Computed values

Li2MgTiO4 (lithium magnesium titanium oxide) [C2/m]; r2SCAN+U; density ρ: 3.44 g cm⁻³